DFT results

With PBEsol, we obtain for HgCu2SbSe2S2 in Cm (2 + 2 superlattice) (remark: doubtful: the average over energy may be far from the value at the Fermi level itself, and can even change the other way) a density of states within about 0.4 eV of the Fermi level of 0.343 states/eV per atom.
With LDA, we obtain for Ba2MgCu3Sb2P2 in Pmm2 (1 + 1 superlattice) a density of states within about 0.4 eV of the Fermi level of 0.197 states/eV per atom.
Calculations on Ta2WAl in P4/mmm with PBEsol yield a density of states within about 0.4 eV of the Fermi level of 0.585 states/eV per atom.
With r2SCAN+rVV10, we obtain for Ir2PtNi in I-4m2 a density of states within about 0.4 eV of the Fermi level of 1.080 states/eV per atom.
Calculations on Ir4Co3Ni3 in P4/mmm (1 + 1 superlattice) with PBEsol (remark: doubtful) yield a density of states within about 0.4 eV of the Fermi level of 1.429 states/eV per atom, a spin polarisation near the Fermi level of -13.75 % and a largest spin moment on one atom of 1.490 μB.
Calculations on ZrIr2Si in Cmcm with MS2 yield a density of states within about 0.4 eV of the Fermi level of 0.566 states/eV per atom.
Calculations on Hf2Zr2C2SeS in P-6m2 (1 + 1 superlattice) with r2SCAN+rVV10 yield a density of states within about 0.4 eV of the Fermi level of 0.213 states/eV per atom.
With LAK, we obtain for In4SeS in R3m (1 + 1 superlattice) a density of states within about 0.4 eV of the Fermi level of 0.281 states/eV per atom.